Formula	Space group	System	observed	Method	Remark	Result
trigonal SrCa2Mg6N6	P-3m1	-	-	r²SCAN with independent particles and HSE06's gap, at 589 nm	-	birefringence at 589 nm (if below the direct band gap) 0.098; refractive index at 589 nm (for photon energies below the direct gap) 2.33
tetragonal Th2SbO3	I4/mmm	-	-	DFT (r2SCAN)	-	density of states at the Fermi energy 0.08 per eV per atom
D022 TaPt3	I4/mmm	-	-	DFT (r2SCAN)	-	phonon-limited resistivity at 300 K along the most conductive direction (r2SCAN) 9.50 μΩ·cm; maximum-to-minimum directional resistivity ratio from the r²SCAN functional 1.49; electrical resistivity due to phonon scattering at 77 K, calculated with Ziman's formula and the r2SCAN functional 2.18 μΩ·cm; temperature coefficient of the phonon-limited resistivity at 300 K in r2SCAN 0.352 % per K; Drude scattering time τ at 300 K 18.9 fs; ħω_p (r²SCAN) 4.61 eV
tetragonal ScCo2Si2	I4/mmm	-	-	r²SCAN+rVV10	-	formation energy per atom -0.73 eV per atom
rhombohedral YGaS2	R3m	-	-	DFT (r2SCAN)	-	theoretical Kane energy EP of the lowest direct interband transition 1.30 eV
rhombohedral NaLaS2 (sodium lanthanum disulfide)	R-3m	-	-	DFT (r2SCAN)	without LO-TO splitting	highest Γ-point phonon frequency 248 cm⁻¹
monoclinic BeP2O4F4	C2	-	-	PBE0	-	theoretical E_gap 8.83 eV
monoclinic AgSbP2S6	P21	-	-	r²SCAN, of the electrons alone, at long wavelengths	-	refractive index 2.570; double refraction 0.138
half-Heusler lithium zinc phosphide	-	-	-	r²SCAN, on the structure from HSE06	-	optical relative permittivity at the r²SCAN level 8.81
Cu2NiSn	F-43m	-	-	DFT (r2SCAN)	-	magnetic moment per atom 0.00 μB per atom
orthorhombic ScTiIr	Pnma	-	-	DFT-PBE	-	volume 18.4 Å³/atom
monoclinic Ba2NiH6	C2/m	-	-	G₀W₀@r²SCAN (with r²SCAN's spin-orbit coupling added)	-	minimum vertical band gap from one-shot GW with spin-orbit coupling 3.03 eV; theoretical ΔEg (direct minus fundamental, SOC-corrected G0W0) 0.06 eV
SrTh2N2F4	I4/mmm	-	-	hybrid DFT (HSE06)	-	theoretical E_gap 4.00 eV
triclinic NaSb3O4I2	P1	-	-	DFT (r2SCAN)	-	theoretical density 5.12 g/cc; E_coh 3.48 eV per atom
wurtzite gallium(III) antimonide	P63mc	-	-	r²SCAN+rVV10	-	volume 28.4 Å³/atom
monoclinic La4OsBr2Cl2	C2/c	temperature: 300	-	Boltzmann equation in PET-MAD, on a structure that the potential relaxed and DFT didn't	-	MLIP-BTE fraction of phonon thermal conductivity arising from intermode tunneling at 300 K 27 %; MLIP-BTE ratio of four-phonon to total scattering for heat-conducting modes at T = 300 K 9 %; phonon mean free path at 50% cumulative lattice thermal conductivity at 300 K (BTE, machine-learning potential) 11.0 nm
orthorhombic K2PtTe2	Immm	-	-	r²SCAN+rVV10	-	formation energy per atom -0.93 eV per atom
rhombohedral Cs2TlAsI6	R-3	-	-	TASK	-	theoretical TASK lowest direct band gap minus fundamental band gap 0.00 eV
tetragonal PbPo6Te2	P4/nmm	spin-paired calculation	-	DFT (r2SCAN)	-	formation energy per atom -0.09 eV per atom
clinopyroxene CaZnGe2O6	C2/c	-	-	DFT (r2SCAN)	-	magnetic moment per atom 0.00 μB per atom
monoclinic BiCuHgS3	Pc	-	-	r²SCAN+rVV10	-	m*e along the lightest axis 0.12 m0; largest principal value of the conduction-band effective mass tensor 1.13 m0; electron effective mass for density of states calculations 0.24 m0; energy of the next band above the CBM at the same k-point, relative to the CBM 0.97 eV; minimum CB to CB+1 separation ΔE_min around the CBM 0.88 eV; lowest hole effective mass in any crystal direction 1.12 m0
tetragonal NaMn2SbS	P4mm	-	-	DFT (r2SCAN)	-	electron effective mass m* 1.08 m0
rock-salt thorium monophosphide	-	-	-	DFT (r2SCAN)	-	magnetic moment per atom 0.00 μB per atom
antifluorite dilithium selenide	-	-	formation enthalpy = -419.2 kJ/mol (298.15 K)	vdW-DF3-opt2	-	formation energy per atom -1.30 eV per atom